Simulation summary

## SrCu2Au3 (space group P6/mmm, No. 191)
r²SCAN results
average atomic basin volume of strontium from Bader analysis: 18.8 Å3
average atomic basin volume of copper from Bader analysis: 13.7 Å3
average atomic basin volume of gold from Bader analysis: 22.8 Å3

## Sr6In5Ga (space group Cmmm, No. 65)
r²SCAN results
average atomic basin volume of strontium from Bader analysis: 21.8 Å3
average atomic basin volume of indium from Bader analysis: 44.2 Å3
average atomic basin volume of gallium from Bader analysis: 40.5 Å3

## Sr2In3Bi2 (space group C2/m, No. 12)
r2SCAN+rVV10 results
average atomic basin volume of strontium from Bader analysis: 21.9 Å3
average atomic basin volume of indium from Bader analysis: 31.1 Å3
average atomic basin volume of bismuth from Bader analysis: 42.4 Å3

## Mg2TeI2 (space group R-3m, No. 166)
r2SCAN+rVV10 results
average atomic basin volume of magnesium from Bader analysis: 6.6 Å3
average atomic basin volume of tellurium from Bader analysis: 44.9 Å3
average atomic basin volume of iodine from Bader analysis: 48.3 Å3

## SrNpO2(SeO3)2 (space group P-1, No. 2)
r2SCAN+U results
average atomic basin volume of strontium from Bader analysis: 16.7 Å3
average atomic basin volume of neptunium from Bader analysis: 14.6 Å3
average atomic basin volume of selenium from Bader analysis: 17.0 Å3
average atomic basin volume of oxygen from Bader analysis: 16.4 Å3

## cubic potassium hexachlorostannate (space group Fm-3m, No. 225)
r2SCAN+rVV10 results
average atomic basin volume of potassium from Bader analysis: 22.2 Å3
average atomic basin volume of tin from Bader analysis: 12.1 Å3
average atomic basin volume of chlorine from Bader analysis: 30.8 Å3

## Sr3BiRhO6 (space group R-3c, No. 167)
r²SCAN results
average atomic basin volume of strontium from Bader analysis: 16.2 Å3
average atomic basin volume of bismuth from Bader analysis: 19.4 Å3
average atomic basin volume of rhodium from Bader analysis: 11.4 Å3
average atomic basin volume of oxygen from Bader analysis: 13.6 Å3

## CoNi4Ir2 (space group C2/m, No. 12)
r²SCAN results
average atomic basin volume of cobalt from Bader analysis: 9.6 Å3
average atomic basin volume of nickel from Bader analysis: 10.4 Å3
average atomic basin volume of iridium from Bader analysis: 15.9 Å3

## La2ScPd4Si3 (space group P-4m2, No. 115)
r²SCAN results
average atomic basin volume of lanthanum from Bader analysis: 21.5 Å3
average atomic basin volume of scandium from Bader analysis: 11.5 Å3
average atomic basin volume of palladium from Bader analysis: 21.5 Å3
average atomic basin volume of silicon from Bader analysis: 17.4 Å3

## Zr2TiNi2Pd2As4 (space group Pm, No. 6)
r²SCAN results
average atomic basin volume of zirconium from Bader analysis: 13.8 Å3
average atomic basin volume of titanium from Bader analysis: 10.4 Å3
average atomic basin volume of nickel from Bader analysis: 13.2 Å3
average atomic basin volume of palladium from Bader analysis: 17.7 Å3
average atomic basin volume of arsenic from Bader analysis: 20.5 Å3

## Cr4As3 (space group Cm, No. 8)
r²SCAN results
average atomic basin volume of chromium from Bader analysis: 11.7 Å3
average atomic basin volume of arsenic from Bader analysis: 22.3 Å3

## Ca3MgSi2O8 (tricalcium magnesium disilicate) (space group P2_1/c, No. 14)
r²SCAN results
average atomic basin volume of calcium from Bader analysis: 11.9 Å3
average atomic basin volume of magnesium from Bader analysis: 4.5 Å3
average atomic basin volume of silicon from Bader analysis: 2.7 Å3
average atomic basin volume of oxygen from Bader analysis: 14.8 Å3

## SrWO4 (strontium tungstate) (space group P2_1/c, No. 14)
r²SCAN results
average atomic basin volume of strontium from Bader analysis: 16.9 Å3
average atomic basin volume of tungsten from Bader analysis: 11.4 Å3
average atomic basin volume of oxygen from Bader analysis: 16.5 Å3

## C3H18ClLaNO13P3 (space group Cc, No. 9)
r2SCAN+rVV10 results
average atomic basin volume of chlorine from Bader analysis: 31.9 Å3

## UTa3O10 (space group Fddd, No. 70)
r2SCAN+U results
average atomic basin volume of uranium from Bader analysis: 16.4 Å3
average atomic basin volume of tantalum from Bader analysis: 9.0 Å3
average atomic basin volume of oxygen from Bader analysis: 14.6 Å3

## ScPtIn5 (space group P4/mmm, No. 123)
r²SCAN results
average atomic basin volume of scandium from Bader analysis: 13.2 Å3
average atomic basin volume of platinum from Bader analysis: 24.7 Å3
average atomic basin volume of indium from Bader analysis: 23.7 Å3

## BPI3Br3 (space group Pnma, No. 62)
r2SCAN+rVV10 results
average atomic basin volume of boron from Bader analysis: 4.5 Å3
average atomic basin volume of phosphorus from Bader analysis: 16.4 Å3
average atomic basin volume of iodine from Bader analysis: 44.3 Å3
average atomic basin volume of bromine from Bader analysis: 37.2 Å3

## NiPd4AlAs (space group P4/mmm, No. 123)
r²SCAN results
average atomic basin volume of nickel from Bader analysis: 11.7 Å3
average atomic basin volume of palladium from Bader analysis: 17.5 Å3
average atomic basin volume of aluminum from Bader analysis: 6.2 Å3
average atomic basin volume of arsenic from Bader analysis: 15.1 Å3

## C12H12N2O4 (space group Cc, No. 9)
r2SCAN+rVV10 results
average atomic basin volume of carbon from Bader analysis: 9.0 Å3
average atomic basin volume of hydrogen from Bader analysis: 5.0 Å3
average atomic basin volume of oxygen from Bader analysis: 17.5 Å3
average atomic basin volume of nitrogen from Bader analysis: 13.3 Å3

## Ti2AsTe2 (space group R-3m, No. 166)
r2SCAN+rVV10 results
average atomic basin volume of titanium from Bader analysis: 10.6 Å3
average atomic basin volume of arsenic from Bader analysis: 24.7 Å3
average atomic basin volume of tellurium from Bader analysis: 34.7 Å3

## C2H3KN8O2 (space group P-1, No. 2)
r2SCAN+rVV10 results
average atomic basin volume of potassium from Bader analysis: 19.3 Å3
average atomic basin volume of carbon from Bader analysis: 4.7 Å3
average atomic basin volume of oxygen from Bader analysis: 16.4 Å3
average atomic basin volume of nitrogen from Bader analysis: 12.4 Å3
average atomic basin volume of hydrogen from Bader analysis: 2.2 Å3

## LaMg2Pt4Al (space group R-3m, No. 166)
r²SCAN results
average atomic basin volume of lanthanum from Bader analysis: 21.8 Å3
average atomic basin volume of magnesium from Bader analysis: 5.4 Å3
average atomic basin volume of platinum from Bader analysis: 27.2 Å3
average atomic basin volume of aluminum from Bader analysis: 5.2 Å3

## Cr3SBr4Cl3 (space group P3m1, No. 156)
r2SCAN+U+rVV10 results
average atomic basin volume of chromium from Bader analysis: 9.8 Å3
average atomic basin volume of sulfur from Bader analysis: 26.5 Å3
average atomic basin volume of bromine from Bader analysis: 29.9 Å3
average atomic basin volume of chlorine from Bader analysis: 27.3 Å3

## Pt6In5B2 (space group P-62m, No. 189)
r²SCAN results
average atomic basin volume of platinum from Bader analysis: 20.4 Å3
average atomic basin volume of indium from Bader analysis: 18.1 Å3
average atomic basin volume of boron from Bader analysis: 6.2 Å3

## CrTeSe (space group P3m1)
r2SCAN+rVV10 results
average atomic basin volume of chromium from Bader analysis: 11.0 Å3
average atomic basin volume of tellurium from Bader analysis: 31.8 Å3
average atomic basin volume of selenium from Bader analysis: 27.1 Å3

## La3Mg2Al7 (space group R-3m)
r²SCAN results
average atomic basin volume of lanthanum from Bader analysis: 24.7 Å3
average atomic basin volume of magnesium from Bader analysis: 7.3 Å3
average atomic basin volume of aluminum from Bader analysis: 25.1 Å3

## Ba(OH)At (space group Pnma, No. 62)
r2SCAN+rVV10 results
average atomic basin volume of barium from Bader analysis: 27.3 Å3
average atomic basin volume of oxygen from Bader analysis: 18.0 Å3
average atomic basin volume of hydrogen from Bader analysis: 3.6 Å3
average atomic basin volume of astatine from Bader analysis: 54.8 Å3

## Sc4ZrRu5 (space group P4/mmm)
r²SCAN results
average atomic basin volume of scandium from Bader analysis: 10.1 Å3
average atomic basin volume of zirconium from Bader analysis: 12.7 Å3
average atomic basin volume of ruthenium from Bader analysis: 22.4 Å3

## MnSO4 (manganese sulfate) (space group P-1, No. 2)
r2SCAN+U results
average atomic basin volume of manganese from Bader analysis: 12.7 Å3
average atomic basin volume of sulfur from Bader analysis: 3.4 Å3
average atomic basin volume of oxygen from Bader analysis: 15.4 Å3

## C14H15BrO4S (space group P-1, No. 2)
r2SCAN+rVV10 results
average atomic basin volume of carbon from Bader analysis: 9.2 Å3
average atomic basin volume of hydrogen from Bader analysis: 6.4 Å3
average atomic basin volume of oxygen from Bader analysis: 16.2 Å3
average atomic basin volume of sulfur from Bader analysis: 16.8 Å3
average atomic basin volume of bromine from Bader analysis: 35.6 Å3

## CdC10N2H8I2 (space group Cmmm, No. 65)
r2SCAN+rVV10 results
average atomic basin volume of nitrogen from Bader analysis: 14.5 Å3
average atomic basin volume of hydrogen from Bader analysis: 6.1 Å3
average atomic basin volume of cadmium from Bader analysis: 17.1 Å3
average atomic basin volume of carbon from Bader analysis: 11.7 Å3
average atomic basin volume of iodine from Bader analysis: 47.7 Å3

## Mg3Cr2O8 (space group C222_1, No. 20)
r2SCAN+U results
average atomic basin volume of magnesium from Bader analysis: 4.6 Å3
average atomic basin volume of chromium from Bader analysis: 7.5 Å3
average atomic basin volume of oxygen from Bader analysis: 14.1 Å3